compound, space group, case, functional, remark, result
Li3Mn2TiS6, #12, -, r²SCAN, -, volume 16.5 Å³ per atom
Sr5Bi3H, #140, -, r²SCAN+rVV10 shifted to the HSE06 gap, -, calculated onset above band gap 0.53 eV; onset of direct absorption at 10 per μm 1.65 eV; direct absorption at 589 nm 18 per μm; efficiency of an ideal solar cell 0.5 μm thick by direct absorption 17.7 %
LaYPTe, #160, -, r²SCAN+rVV10, -, states at Fermi level with spin-orbit coupling 0.56 per eV per atom
SrZrN2, #129, -, r²SCAN, -, "electrons per atom (filled shells, Zr 4d) 2.3; band centre from the valence band top (filled shells, Zr 4d) -2.82 eV; electrons per atom (filled shells, N 2p) 4.4; band centre from the valence band top (filled shells, N 2p) -1.83 eV"
Cs3Pm2DySe6, #12, -, r²SCAN+rVV10, -, electron mass (along a) 0.44 m_e; electron mass (along b) 0.44 m_e; electron mass (normal to the ab plane) 0.59 m_e
CeYbSe3, #63, -, r²SCAN+rVV10, -, resistivity times mean free path along worst axis 192 ×10⁻¹⁶ Ω m²
AcAlIO6, #149, -, HSE06, -, sizes of the largest moments within atomic spheres (O) 0.13 μB; sizes of the largest moments within atomic spheres (I) 0.11 μB
Ca2RhIr3Si4, #115, 193Ir Mössbauer parameters, r²SCAN, -, mean isomer shift against Ir metal 1.09 mm/s
NbCoZn, #189, -, r²SCAN, -, permittivity at 633 nm (ε1) 4.4; permittivity at 633 nm (ε2) 35
Sr2PbSe3, #71, -, r²SCAN shifted to the HSE06 gap + spin-orbit coupling, -, refractive index at long wavelengths 2.72; electronic permittivity 7.38; refractive index at 589 nm 3.61; birefringence at long wavelengths 0.340; birefringence at 589 nm 1.800; onset of direct absorption at 1 per μm 2.09 eV
Rb3YAc2O6, #12, -, r²SCAN, -, mean Bader basin volume (Rb) 25.4 Å³; mean Bader basin volume (Y) 13.2 Å³; mean Bader basin volume (Ac) 22.6 Å³; mean Bader basin volume (O) 17.3 Å³
HfRu6Ga5, #65, -, r²SCAN, -, reflectance (450 nm) 44 %; reflectance (550 nm) 41 %; reflectance (633 nm) 35 %; reflectance (650 nm) 34 %
Ba3RuN3, #176, -, HSE06, -, calculated least direct gap 0.50 eV
Ba3ErRu2O9, #194, -, r²SCAN, 4f levels left out; 4f moments left out, gap slope with pressure 16.3 meV/GPa; calculated gap slope with log volume -2.18 eV; log moment slope with log volume 0.14; hydrostatic bulk modulus 134 GPa
CsRa2Co2F9, #160, -, r²SCAN+U, -, calculated least direct gap 4.07 eV; calculated band gap with spin-orbit coupling 4.01 eV
Sc2Pd2Ga, #15, -, r²SCAN, -, states at the Fermi level per eV per atom of its element (Sc 3d) 0.79; states at the Fermi level per eV per atom of its element (Pd 4d) 0.17; states at the Fermi level per eV per atom of its element (Ga 4s) 0.026; states at the Fermi level per eV per atom of its element (Ga 4p) 0.63
LiGdAuAl, #216, -, r²SCAN, -, volume 18.9 Å³ per atom
Sr3InO, #194, -, HSE06, -, calculated band gap 0.00 eV
NbVAu, #2, -, r²SCAN, -, nearest neighbours (V–V) 2.61 Å; nearest neighbours (Nb–V) 2.72 Å; nearest neighbours (Au–Au) 2.73 Å
CaTiTeO6, #163, -, r²SCAN + spin-orbit coupling, -, valence spin splitting 0.00 meV; valence spin splitting coefficient α 0.00 eV Å; conduction spin splitting 0.00 meV; conduction spin splitting coefficient α 0.00 eV Å
MnNi12Ga3, #123, -, r²SCAN, -, mean Bader charge (Mn) 0.69 e; mean Bader charge (Ni) -0.17 e; mean Bader charge (Ga) 0.45 e
K2(H6TeO6)(SeO4), C2/c, -, r²SCAN, -, electron density of states mass 0.69 m_e; effective density of conduction states at 300 K 1.4e+19 per cm³; distance to the next conduction band 0.42 eV; hole mass 20 m_e; hole density of states mass 16 m_e; effective density of valence states at 300 K 1.6e+21 per cm³
CaAg3F12, #167, -, r²SCAN, -, site moments (Ag) 0.06 μB
Rb2U2ZrS6, #12, -, r²SCAN+rVV10, -, mean Bader basin volume (Rb) 28.3 Å³; mean Bader basin volume (U) 20.8 Å³; mean Bader basin volume (Zr) 13.3 Å³; mean Bader basin volume (S) 32.0 Å³
Ba2Ge5N8, #31, -, r²SCAN, -, electron mass (along c) 0.26 m_e; electron mass (along a) 0.27 m_e; electron mass (along b) 0.39 m_e
ZnAl2Te4, I-4, -, r²SCAN+rVV10, -, elastic constant (C16) 0.4 GPa
Tl3Zn2NiF9, #164, -, r²SCAN+U, -, quadrupole coupling size (Ni) 0.038 MHz; highest NQR line (Ni) 0.019 MHz
V5Mo4Pd, P4/mmm, -, r²SCAN, -, wavelength (dip in reflectance) 430 nm; reflectance (dip in reflectance) 55 %
Sr2Ag, #12, -, r²SCAN, -, daylight through a 10 nm film 55 %; width of hyperbolic range 0.00 eV; mean interband ε2 from 800 to 2500 nm 30
CaNiRuAs2, #119, -, r²SCAN, -, volume 17.9 Å³ per atom
CaLaGa2, #38, -, r²SCAN, -, "electrons per atom (filled shells, La 5d) 2.1; band centre from the Fermi level (filled shells, La 5d) -1.46 eV; electrons per atom (filled shells, La 4f) 0.1; band centre from the Fermi level (filled shells, La 4f) -0.90 eV; electrons per atom (filled shells, Ga 4s) 1.2; band centre from the Fermi level (filled shells, Ga 4s) -5.84 eV"
Co2MnSe4, #227, -, r²SCAN, -, bulk over shear modulus 2.19; longitudinal sound speed 4.75 km/s; transverse sound speed 2.53 km/s; mean sound speed 2.83 km/s; Debye temperature 317 K; minimum lattice thermal conductivity 0.77 W/(m K)